Computed values

- GaO7VY2 in Cm, -2.25% [010] uniaxial strain: PBEsol unit-cell edge length a 6.928 Å, b lattice parameter 9.033 Å, unit-cell edge length c 5.085 Å, D_calc 4.372 g/cm3, ⟨d_NN⟩ 1.842 Å, smallest first-neighbour distance of vanadium 1.678 Å
- NbO4W in Pmn21, [100], [001] shear strain component = +4.5%: PBEsol calculated energy gap 0.00 eV
- NbSe2, 2D sheet, +1% in-plane uniaxial strain perpendicular to the shortest lattice vector: PBE average DOS within approximately ±0.2 eV of the Fermi level 0.914 states/eV per atom, total energy per atom referenced to zero strain 0.781 meV per atom, uniaxial stress (tension positive) 0.773 N/m
- BN, sheet: HSE06@PBE calculated minimum vertical band gap 6.129 eV
- paraguanajuatite (Bi2Se3), biaxially strained by +0.8% in the (0001) plane: GFN1-xTB (tight binding) total energy per atom referenced to zero strain 0.785 meV per atom, mean biaxial stress (tension positive) 0.597 GPa
- GeO8SiZr2 in I-4: PBEsol volume 10.1 Å³ per atom
- I3Sb, 2D sheet: PBE lowest ω_opt(Γ) (< 0 if imaginary) 27.85 cm-1
- Ag2Ni3O8Sb in R-3m: PBEsol D_calc 6.732 g/cm3, ⟨d_NN⟩ 1.991 Å, unit-cell edge length a 5.976 Å, unit-cell edge length c 15.35 Å, mean Ag-site bond distance (CN = 4) 2.166 Å
- KLaMg2O4 in P4/mmm, biaxially strained by -3% in the (001) plane: PBEsol (remark: doubtful) m_h* (harmonic average over directions) 1.051 m_0
- Cu3Pt7 in C2: PBE calculated energy gap 0.00 eV
- HfMo3N4 in P2/m, biaxially strained by -3% in the (001) plane: MACE-MPA-0 (machine-learned potential) volume 10.2 Å³ per atom
- MnTe in P63/mmc, biaxially strained by +2.4% in the (0001) plane: LDA out-of-plane strain ε_⊥ for the (0001) orientation -1.334 %